formula	system	functional	length of the shortest adsorbate-to-surface N-Cu bond [Å]
atomic N/Cu(100), clean surface	adsorbate surface density 0.99 × 10¹⁸ m⁻²	r2SCAN+rVV10	1.89